Computed values

With rev-vdW-DF2, we obtain for ring-closed C(CH(CH2)2)CCHC(CH3)(O)CCH adsorbed on ruthenium (10-15) a net Bader charge on the adsorbate of -1.73 e, a work function change on adsorption (one adsorbate per 1.69 nm²) of -0.49 eV and a highest harmonic wavenumber of the adsorbate of 3014 cm-1.
Calculations on the reaction [C6H13S]* + Mo(CO)6 → [C6H13S]Mo(CO)5* + CO at a full inhibitor layer of hexanethiol (bound by HexSH + OH* → C6H13S* + H2O; 4.5 per nm²) on a-Al2O3 with an OH site density of 7.2 sites/nm² (1.11 nm² cell) with ωB97M-V//r²SCAN+rVV10 (remark: not checked against measurements; one patch of a glass that a learned potential made; the slab has a lower form) yield a reaction energy (from the separated reactants to the adsorbed products) of 0.98 eV and a reaction energy (from the separated reactants to the separated products) of 0.99 eV.
Calculations on interstitial fluorine (F_{i}) in orthorhombic nickel monosilicide [Pnma, No. 62] (another low site, F next to 1 Si and 3 Ni, 1.02 Å from the nearest ideal Si site) with r2SCAN meta-GGA (remark: not checked against measurements) yield a relative energy (above r2SCAN's most stable site, which has F next to 1 Si and 2 Ni, host Si displaced off the lattice sites; without zero-point energy) of 0.08 eV.
With r²SCAN+rVV10, we obtain for one HF molecule in hydrogenated amorphous silicon carbonitride (a-SiCN:H, 21 at.% H, Si46N32C26H28 cell) (at one cell's lowest site, centred 2.47 Å from the nearest atom of the undisturbed glass, closest contact H to N 1.53 Å, at rest) (remark: the glass is a bond-switching model; for the intact gas, which may also react with the glass) a harmonic wavenumber of the guest with the glass held still (highest mode) of 2380 cm-1, a harmonic wavenumber of the guest with the glass held still (2nd highest mode) of 1130 cm-1, a harmonic wavenumber of the guest with the glass held still (3rd highest mode) of 1010 cm-1, a harmonic wavenumber of the guest with the glass held still (4th highest mode) of 260 cm-1, a harmonic wavenumber of the guest with the glass held still (5th highest mode) of 150 cm-1 and a harmonic wavenumber of the guest with the glass held still (6th highest mode) of 90 cm-1.
Calculations on In_Cu at the 1/2⟨110⟩ edge dislocation in cubic copper [Fm-3m, No. 225] (Burgers vector 1/2⟨110⟩, line along ⟨112⟩, glide plane (111), one defect per 8.7 Å of line) with DFT (PBEsol) (remark: the same calculation in r2SCAN missed its lab check) yield a binding energy to the dislocation (positive if they attract) of 0.44 eV.
With transition-state theory with Eckart tunneling on CCSD(T)//ωB97X-D3(BJ), we obtain for the gas-phase reaction NH3 + cyclo[CH2SiH2CH2SiH2] → CH3SiH2CH2SiH2NH2 (second reactant: a molecular model of a carbosilane ring of two Si; surface modeled: a low-k organosilicate) (remark: not checked against measurements) a log10 of the rate constant in cm³ molecule⁻¹ s⁻¹ (100 °C, high-pressure limit) of -32.7, a log10 of the rate constant in cm³ molecule⁻¹ s⁻¹ (200 °C, high-pressure limit) of -28.5, a log10 of the rate constant in cm³ molecule⁻¹ s⁻¹ (300 °C, high-pressure limit) of -25.8 and a log10 of the rate constant in cm³ molecule⁻¹ s⁻¹ (400 °C, high-pressure limit) of -23.8.
With ωB97M-V//ωB97X-D3(BJ), we obtain for the gas-phase dissociative ionization e⁻ + Htfac → CF3C(OH)CHC(O)CH2 + H⁺ + 2 e⁻ (parent molecule: trifluoroacetylacetone (enol)) a thermochemical threshold energy at 0 K of 17.53 eV.
With B2GP-PLYP-D3(BJ)//ωB97X-D3(BJ), we obtain for gaseous FeBr2(CO) (name: dibromo(carbonyl)iron) (remark: not checked against measurements) a vertical ionization energy of 9.43 eV and an adiabatic ionization energy of 9.22 eV.
With B2GP-PLYP-D3(BJ)//ωB97X-D3(BJ), we obtain for the gas-phase dissociative electron attachment e⁻ + IrOI → IrI⁻ + O (remark: not checked against measurements; a ground state's spin is unsure) a thermochemical threshold energy at 0 K of 3.14 eV.
Calculations on perovskite SrTiO3 with 4 Ba for Sr in 8 formula units (one quasi-random cell, (111) film at +2% biaxial strain, space group Cc, pseudocubic axes a ≤ b ≤ c, single domain at 0 K and fixed strain) with DFT (PBEsol) (remark: the same calculation in r2SCAN+rVV10 missed its lab check; for one orientation of the dopants; the cell is polar, so this may be a frozen ferroelectric's response; omits the quantum motion that keeps real SrTiO3 non-polar) yield a mean static permittivity of 61.7, a static permittivity normal to the film of 57.7, a static permittivity along a of 52.3, a static permittivity along b of 66.3 and a static permittivity along c of 66.3.
With harmonic transition-state theory on r²SCAN+rVV10//rev-vdW-DF2, we obtain for the reaction of adsorbed Ta(CH3CH(CH2)CH3)(CH3)3Cl with adsorbed H to give adsorbed Ta(CH3)3Cl and CH3CH(CH3)CH3 on Al-terminated Al3Ta(110) (remark: the same calculation in rev-vdW-DF2 missed its lab check on barriers; a lower minimum lies just before the saddle) a log10 of the forward rate constant in s⁻¹ (200 °C, per site at unit coverages) of 6.1, a log10 of the forward rate constant in s⁻¹ (300 °C, per site at unit coverages) of 7.4 and a log10 of the forward rate constant in s⁻¹ (400 °C, per site at unit coverages) of 8.2.
Calculations on the gas-phase dissociative ionization e⁻ + SnH2(py) → SnH2⁺ (as loosely held pieces) + pyridine + 2 e⁻ (py: pyridine) with PBE0-D3(BJ)//ωB97X-D3(BJ) (remark: not checked against measurements) yield a thermochemical threshold energy at 0 K of 8.70 eV.